| Crystal | Symmetry | Theory | Result |
|---|---|---|---|
| CsGaO2 | Pbca | r²SCAN | mh* along b 5.1 m0; effective hole mass along the crystallographic c axis 8.8 m0; mh* (∥ a) 18 m0 |
| Ba2Gd2O5 | P4mm | r²SCAN shifted to the HSE06 gap | refractive index in the long-wavelength limit 1.94; electronic contribution to the dielectric constant 3.75; refractive index at 589 nm 1.98; Δn (long-wavelength limit) 0.022; Δn(589 nm) 0.027; Abbe no. 33 |
| Ti2IrAu | P4/mmm | r²SCAN | imaginary part of the dielectric constant due to interband transitions at 0.5 eV 80; imaginary part of the dielectric constant due to interband transitions at 0.75 eV 51; imaginary part of the dielectric constant due to interband transitions at 1 eV 32; imaginary part of the dielectric constant due to interband transitions at 1.25 eV 28; imaginary part of the dielectric constant due to interband transitions at 1.5 eV 24; imaginary part of the dielectric constant due to interband transitions at 2 eV 19 |
| Li2NaSe4Ta | P-42m | r²SCAN+rVV10 | me* in the ab plane 1.4 m0; electron effective mass me* along the c direction 2.9 m0 |
| La3ScSb5 | P63/mcm | r²SCAN+rVV10 | R at λ = 450 nm 49 %; R at λ = 550 nm 48 %; R at λ = 633 nm 48 %; R at λ = 650 nm 49 % |
| As2Ba3Pd | Pnma | r²SCAN+rVV10 shifted to the HSE06 gap | refractive index in the long-wavelength limit 3.29; electronic contribution to the dielectric constant 10.8; refractive index at 589 nm 3.91; Δn (long-wavelength limit) 0.196; Δn(589 nm) 0.128; lowest photon energy with direct absorption coefficient α_dir ≥ 1 μm⁻¹ 0.91 eV |
| SbSnTe2 | P4/mmm | r²SCAN+rVV10 | product of resistivity and electron mean free path along the least favourable axis 11.8 ×10⁻¹⁶ Ω m² |
| Li3NdHo2Se6 | C2/m | r²SCAN | average electron effective mass 0.45 m0 |
| C12H8Br2CoN4 | Pnnm | r²SCAN+rVV10 | electron density-of-states effective mass 15 m0; CB effective density of states at room temperature 1.5e+21 cm^-3; energy difference from the first conduction band to the next with the same spin 0.00 eV; exchange splitting between the conduction band minima of the two spin channels 0.07 eV; mh 3.7 m0; hole DOS mass mdh 2.5 m0 |
| BaO3Si | C2/c | r²SCAN | average electron effective mass 0.48 m0 |
| AgK3S6U2 | C2/m | r²SCAN+rVV10 | Drude plasma frequency 0.36 eV; rms Fermi velocity ⟨v_F²⟩^(1/2) 1.15 ×10⁵ m/s; resistivity–mean free path product (ρλ) 451 ×10⁻¹⁶ Ω m²; minimum plasma energy ħω_p 0.08 eV; largest principal plasma frequency 0.48 eV; resistivity–mean free path product along the best axis 261 ×10⁻¹⁶ Ω m² |
| S7Sc2Y3 | Cm | r²SCAN | Bader volume averaged over Y sites 14.5 Å3; Bader volume averaged over Sc sites 10.4 Å3; Bader volume averaged over S sites 27.3 Å3 |